Task: estimate the r2SCAN on HSE06 geometries result for O on N's site next to a vacancy of N in BN [F-43m] (charge +1, spin 1/2, about Cs symmetry) (remark: this charge is never the stable one).
Answer: summed spin population Σρ(B) 0.83 electrons, summed spin population Σρ(N) 0.14 electrons and summed spin population Σρ(O) 0.03 electrons